crystal & space group & case & theory & remark & result \\
\hline
wurtzite Ga$_{0.75}$Sc$_{0.25}$N doped with 8.33% Y on the cation sites & - & fully relaxed, single Ga$_{32}$Sc$_{12}$Y$_4$N$_{48}$ SQS, single domain & DFT (LDA) & the same calculation in r2SCAN+rVV10 missed its lab check & piezoelectric coefficient d$_{33}$ 16.4 pm/V; piezoelectric coefficient d$_{31}$ -6.3 pm/V; piezoelectric coefficient d$_{15}$ -4.3 pm/V; d33,f piezo coefficient of a clamped thin film (c-axis direction) 9.32 pm/V \\
the gas-phase reaction Bi(SH)3 → Bi(SH)2 + SH & - & - & CCSD(T)//PBE0-D3(BJ) & not checked against measurements & bond dissociation enthalpy, ΔH_298 221.0 kJ/mol \\
formation of the GaCl$_2$⁻ product ion from gas-phase Ga(SiCl$_3$)Cl$_2$⁻ by SiCl$_3$ loss & - & - & ωB97M-V//ωB97X-D3(BJ) & not checked against measurements & dissociation energy at 0 K 1.84 eV \\
gas-phase reaction Al(N(CH3)2)2(EtCp) → AlH(N(CH3)2)(EtCp) + CH3NCH2 & - & - & CCSD(T)//PBE0-D3(BJ) & not checked against measurements & reaction enthalpy at 298 K 146.7 kJ/mol \\
Ti2CN & I41/amd & H trapped at a vacancy of C & r2SCAN+rVV10 on rescaled r2SCAN geometries & not checked against measurements; the lone vacancy reconstructs, with one N atom moved from its own site to a site of C & log₁₀(N$_{vac}$/N$_{host}$) for a trapped H fraction of 0.5 at T = 100 °C -31.6; log₁₀(N$_{vac}$/N$_{host}$) for a trapped H fraction of 0.5 at T = 400 °C -17.5; log₁₀(N$_{vac}$/N$_{host}$) for a trapped H fraction of 0.5 at T = 800 °C -11.1 \\
amorphous InGaZnO4 (cooled at 3 K/ps) & - & O atom (of those within 4 Å) whose 1s level changes most at an O vacancy (charge 0) & r2SCAN with a full core hole & such values missed their lab check; a learned potential made the glass; some sites include a lasting rearrangement of the glass & O K-edge absorption centroid shift relative to the same atom without the defect, averaged over 16 sites -0.07 eV; shift in the centre of gravity of the O K-edge absorption with respect to the same atom in the absence of the defect, minimum across 16 sites -0.39 eV; first-moment (centroid) shift ΔE of the O K-edge absorption versus the same atom in the defect-free host, highest of 16 sites 0.39 eV; O K-edge NEXAFS centroid shift scatter (1σ, N = 16 sites) 0.24 eV; shift in the centre of gravity of the O K-edge absorption with respect to the same atom in the absence of the defect, mean across the 3 sites with 2 Ga and 2 Zn bonded neighbours -0.26 eV; shift of the centroid of the O K-edge absorption (relative to the same atom without the defect, mean over the 5 sites where it's bonded to 1 In, 1 Ga and 1 Zn) -0.06 eV \\
H interstitial near the amorphous HfO$_2$/amorphous In$_3$GaZn$_2$O$_8$ interface & - & 6.2 Å deep in the amorphous HfO$_2$ measured from interface #2, number of bonds: 1 to O for charge +1 e, 3 to Hf for charge -1 e & HISS & one site in one model; the H stays a proton, with its electrons on the stack's own atoms; a charge may be bound only by the small cell; the same calculation in HSE06 missed its lab check & effective electron correlation energy, U_eff, of the defect in charge state 0 -4.27 eV \\
ferroelectric orthorhombic HfO$_2$ & - & tantalum interstitial migration, path: the lowest for long-range travel along one line, charge +2 & DFT-r2SCAN & depends on the cell's size; a rival form or path lies close; the supercell may bias an open shell's anisotropy; not checked against measurements & lowest eigenvalue of the saddle-point elastic dipole tensor relative to the orientation-averaged ground state (positive for lattice expansion) -4.2 eV; intermediate principal component of the activation elastic dipole, saddle point minus orientation-averaged ground state (positive if it expands the crystal) 9.0 eV; ΔP$_{max}$, largest principal elastic dipole of the transition state after subtracting the orientation-averaged ground-state dipole (positive for dilatation of the crystal) 13.6 eV \\
an isolated pair of neutral V and Se atoms & - & lowest electronic state found & scalar-relativistic r2SCAN & - & energy separation of the two lowest-lying electronic configurations found at an internuclear distance of 2 Å 0.50 eV \\
cubic Pb & Fm-3m & glide on (111) with slip vector 1/2[1-10] & DFT-r2SCAN & - & length of the slip vector, b 3.532 Å \\
pre-reactive complex for gas-phase ligand exchange between TaBr$_5$ and AlI$_3$ to form TaBr$_4$I and AlBrI$_2$ & - & spin-zero state & PW6B95-D3(BJ)//ωB97X-D3(BJ) & not checked against measurements & enthalpy relative to the separated reactants at 298 K -55.5 kJ/mol \\
In-Zn-O in the amorphous phase (In:Zn at. ratio 1:1) & - & Zn atom (neighbours O at 1.96, 1.98 and 2.15 Å; H at 1.61 Å; nearest metal Zn at 2.89 Å; 1.61 Å from the defect) at an O vacancy holding two H (charge 0; as two H on metals; the missing O was bonded to 2 In and 1 Zn; nearest metals Zn at 1.9 Å, In at 2.0 Å, In at 2.1 Å, In at 3.1 Å and In at 3.4 Å) & HSE06 ΔSCF on r2SCAN geometries & not checked against measurements; a learned potential made the glass; includes a lasting rearrangement of the glass & core-electron binding energy shift ΔCEBE of Zn 2p from the Zn mean in the defect-free film 0.29 eV \\
4H-SiC & P63mc & vacancy of C next to a vacancy of C, 4H polytype, charge -1, spin 1/2, on the quasi-cubic site of C and the quasi-cubic site of C, about C1 symmetry, nucleus: Si with 3 C at 1.88 to 1.89 Å, with the most spin & DFT-HSE06 & the isotropic part lacks core polarization & ²⁹Si a$_{iso}$ -415 MHz; ²⁹Si anisotropic hyperfine parameter b (with A∥ = a + 2b) -45.8 MHz \\
wurtzite Al$_{0.67}$Sc$_{0.33}$N doped with 2.08% Lu on the cation sites & - & zero stress, one Al$_{31}$Sc$_{16}$LuN$_{48}$ special quasirandom structure (SQS) & DFT-HSE06 & this method missed its lab check & computed band gap (counting any defect levels) 4.61 eV \\
the reaction CH2C(O)CHNCH2O* + O* → CH2C(O)CHNCHO* + OH* on Cu(111) & - & - & rev-vdW-DF2 & this method missed its lab check & reaction barrier referenced to the separately adsorbed reactants 0.84 eV \\
Ni2GeP & Pbcm & r2SCAN structure, axes c < b < a & r2SCAN + Boltzmann transport with a constant mean free path & this method missed its lab check; the bands' parts of the mean Hall coefficient nearly cancel, so unequal scattering could change even its sign & apparent carrier concentration from the magnitude of the mean Hall coefficient at 295 K 26.4 ×10²² cm⁻³; Hall-effect mobility at 295 K per nm of carrier mean free path 0.229 cm² V⁻¹ s⁻¹ \\
splitting of adsorbed BH$_2$N(C(CH$_3$)(NCH$_3$))(CH$_3$) into surface-bound BH$_2$ and N,N'-dimethylacetamidinate fragments on the (0001) face of ruthenium & - & Me-amd: N,N'-dimethylacetamidinate & rev-vdW-DF2 & this method missed its lab check & energy barrier for the surface reaction from the adsorbed initial state 0.95 eV; transition-state energy relative to the gas-phase reactant -2.52 eV \\
H-covered AlN(0001) & - & reaction CH3(g) + H* → CH4(g) (abstraction by a radical) at a surface Al atom, H on three top atoms in four, 1.00 nm² cell & ωB97M-V//r2SCAN+rVV10 & r2SCAN+rVV10 missed its lab check on barriers & activation barrier relative to the adsorbed state 0.58 eV; transition-state energy relative to the separated reactants -0.48 eV; energy barrier of the reverse surface reaction, from adsorbed products 0.97 eV; effective energy barrier including the desorption step (largest climb from any state to any later state) 0.60 eV \\
bare, unpassivated (0001) surface of the α polymorph of Al$_2$O$_3$ & - & surface O atom (bonded to 3 Al, and to Si of the adsorbate; 0.2 Å below the adsorbate-free surface's top heavy atom) beside reacted SiH2Cl2 (split into SiH2 (on O) and 2 × Cl (on Al)), adsorbate coverage of 0.73 per nm² & r2SCAN ΔSCF on r2SCAN+rVV10 geometries & its lab check passed, but had no case like this; other products may be lower & O 1s BE (vs. E$_{vac}$ of the adsorbate-free surface, one-point calibration to experiment) 536.21 eV; XPS chemical shift of O 1s from the substrate component 0.87 eV; initial-state contribution to the O 1s core-level shift relative to the substrate peak 0.70 eV; O 1s XPS shift due to final-state effects, measured from the substrate's own peak 0.17 eV \\
the aqueous cleavage of the Ge-Ge bond of Ge(GeH3)(OH)2-GeH3 (a cluster model of germanium) by HF with HCl & - & 3 further explicit waters, etchant at 1 mol/L, its parts already together, associative path & ωB97M-V/SMD//B3LYP-D4 & this method missed its lab check & G(reactant complex) − G(separated reactants) at 25 °C 5.8 kJ/mol; ΔG$_{TS1}$ vs. isolated reactants (Ge–F bond making plus 3 H transfers, T = 25 °C) 17.0 kJ/mol; G$_{rel}$ of the 1st intermediate (adduct, T = 25 °C, referenced to separated reactants) -3.1 kJ/mol; TS2 free energy relative to the sum of the isolated reactants (Ge-Ge breaking, transfer of 2 H, T = 25 °C) 136.3 kJ/mol; relative free energy of the bond-cleaved second intermediate bearing a new group on its center (25 °C, sum of isolated reactants set to zero) 122.6 kJ/mol; Gibbs free energy change at 25 °C from the separated reactants to the third transition state (2 H transfers) 128.4 kJ/mol \\
the bcc W(110) / 12.3 C atoms per nm² / bcc W(110) junction & - & listed from the bottom up, close-packed rows parallel & r2SCAN + Landauer transport & this method missed its lab check on sharp joins of pure metals; an idealized interface & resistance-area product 1.33 fΩ m²; mean reflection coefficient for electrons 51.6 %; Landauer G/A 0.3872 ×10¹⁵ S/m² \\
non-crystalline Hf$_2$Si$_2$O$_5$N$_2$ & - & reaction Si-N + H2O → Si-OH + H-N of one molecule with one Si-N bond, for one typical Si–N bond of length 1.69 Å, Si bound to 2 O and 2 N, departing N bound to 3 Si, Si–N–Si angles of 120° and 151° to this bond & r2SCAN+rVV10 & not checked against measurements; a learned potential made the glass; other bonds change too; the search is unsure in glasses with a metal & E(pre-reaction complex) − E(empty glass) − E(free molecule) -1.52 eV \\
bare (100)-oriented Si substrate with p(2×2)-ordered buckled dimers vs. an a-SiO$_2$ substrate with 4.1 surface OH groups/nm² & - & initial uptake of methylsilane with no inhibitor, precursor pressure at the surface 10 Pa & transition-state theory on optB88-vdW//r2SCAN+rVV10 (no better than guessing on published processes) & r2SCAN+rVV10 missed its lab check on sticking probabilities; first steps on ideal surfaces, not a film's selectivity; one patch of a glass that a learned potential made; the slab has a lower form; this approach missed its lab check on selectivity; uptake on bare Si may be too low & log10 of the ratio of the uptake rate on bare Si to that on SiO$_2$ at 400 °C 8.1; log10 of the ratio of the uptake rate on bare Si to that on SiO$_2$ at 500 °C 7.0 \\
gaseous Al(CH2)(CH3)2 & - & - & ωB97M-V//ωB97X-D3(BJ) & - & multiplicity of the most stable spin state 2 \\
Al adatom on free-standing monolayer GaS & - & - & r2SCAN+rVV10 + spin-orbit coupling & such values missed their lab check & (2+/+) defect level above the top of the valence band -0.61 eV; (2+/+) defect level below the bottom of the conduction band 3.41 eV; position of the +2/+1 defect transition level relative to E$_{vac}$ -7.10 eV; (+/0) defect level above the top of the valence band 2.12 eV; (+/0) defect level below the bottom of the conduction band 0.68 eV; position of the +1/0 defect transition level relative to E$_{vac}$ -4.37 eV \\
cyclo[CCH$_2$CHCHCHCHCH$_2$CH](ads) → cyclo[CCH$_2$CHCHCHCHCHCH](ads) + H(ads) on the Al-terminated (001) surface of θ-CuAl$_2$ & - & - & RPBE//rev-vdW-DF2 & - & energy barrier for the surface reaction from the adsorbed initial state 1.37 eV \\
the aqueous cleavage of the Si-O bond of Si(CH3)2(OH)-OSi(OH)3 (a cluster model of a low-k organosilicate) by F⁻ & - & 3 further explicit waters, etchant at 1 mol/L, direct path with no adduct & B3LYP-D4/C-PCM & this method missed its lab check; a lower path may exist & increase in Gibbs energy at 25 °C across the pair of points setting the barrier in ωB97M-V 122.6 kJ/mol \\
gaseous Ir(PMe3)⁻ & - & singlet, anion of: (trimethylphosphine)iridium & ωB97X-D3(BJ) & a ground state's spin is unsure; more diffuse functions might bind the anion more; the ion is at best metastable & Ir–P distance 2.056 Å \\
SiH$_4$ adsorbate on Mo$_3$Si(110), Si-terminated & - & - & RPBE//rev-vdW-DF2 & the same calculation in rev-vdW-DF2 missed its lab check & adsorption energy (negative values indicate binding) -0.84 eV \\
O vacancy with 2 added F atoms near the amorphous HfO$_2$/amorphous In$_2$O$_3$ interface & - & distance from interface 1 into the amorphous In$_2$O$_3$: 1.3 Å & DFT-r2SCAN & one site in one model; a nearby site is lower; a lower state of another sort isn't counted; a lower structure may be missing; not checked against measurements & E$_b$ relative to 2 free F atoms (positive if bound), E$_F$ at the VBM of a-In$_2$O$_3$ 5.84 eV; binding energy of 2 F relative to free atoms (positive = bound), with the Fermi level at midgap of amorphous In$_2$O$_3$ 6.97 eV; −ΔE for the capture of 2 free F atoms, E$_F$ at the CBM of a-In$_2$O$_3$ 8.09 eV \\
HfO$_2$, tetragonal, S.G. P42/nmc, cation sites 3.12% La and 3.12% Nb & - & zero stress, one Hf$_{30}$LaNbO$_{64}$ special quasirandom structure (SQS) & DFT-HSE06 & not checked against measurements; the tetragonal cell is distorted, and is tetragonal only on average & tr(ε$_∞$)/3 4.43 \\
diamond cubic Si & Fd-3m & substitutional silver dopant, at the chemical-potential limit giving the lowest formation energy, Δμ(Ag) = 0 eV, Δμ(Si) = 0 eV (elemental references) & r2SCAN with HSE06 band edges & not checked against measurements & defect formation energy ΔH$_D$,q (q = +1, E$_F$ = E$_V$) 2.33 eV; defect formation energy ΔH$_D$,q (q = 0, E$_F$ = E$_V$) 2.75 eV; defect formation energy ΔH$_D$,q (q = -1, E$_F$ = E$_V$) 3.60 eV; defect formation energy ΔH$_D$,q (q = -2, E$_F$ = E$_V$) 4.86 eV; defect formation energy ΔH$_D$,q (q = -3, E$_F$ = E$_V$) 6.85 eV; formation energy for E$_F$ in the middle of the band gap 2.75 eV \\